formula; space group; theory; result
Tl2CS3; C2/c; r²SCAN+rVV10 shifted to the HSE06 gap; "refractive index at 589 nm (at 25° from a) 2.71; refractive index at 589 nm (at 53° from c) 3.29; refractive index at 589 nm (along b) 3.30"
Zr2FeSi2; Immm; DFT-r2SCAN; mean spins with what they induce (Fe) 2.15 μB
Ru2MnGa; P4/mmm; DFT-r2SCAN; energy of formation -0.28 eV per atom
Gd2O3; Ia-3; DFT-r2SCAN; "field gradient Vzz (O) 1.22 ×10²¹ V/m²; field gradient's asymmetry (O) 0.66; quadrupole coupling size (O) 0.758 MHz; highest NQR line (O) 0.212 MHz"
AgSbP2S6; P-1; DFT-HSE06; "theoretical least direct gap 2.15 eV; theoretical band gap with spin-orbit coupling 1.92 eV; theoretical least direct gap with spin-orbit coupling 2.12 eV"
Pd5Cu6Au; Immm; DFT-r2SCAN; "plasma frequency 5.83 eV; rms Fermi velocity 8.86 ×10⁵ m/s; resistivity times mean free path 13.0 ×10⁻¹⁶ Ω m²; lowest plasma frequency 5.74 eV; highest plasma frequency 5.89 eV; resistivity times mean free path along best axis 12.7 ×10⁻¹⁶ Ω m²"
MgIrAuZn; Pmmm; DFT-r2SCAN; "interband ε2 (0.5 eV) 56; interband ε2 (0.75 eV) 32; interband ε2 (1 eV) 23; interband ε2 (1.25 eV) 23; interband ε2 (1.5 eV) 22; interband ε2 (2 eV) 19"
K3Tl3SnO8; R-3m; DFT-r2SCAN; "energy above hull 1 meV/atom; cohesive energy 3.64 eV/atom; density 6.62 g/cm³; formation energy with spin-orbit coupling -1.303 eV/atom"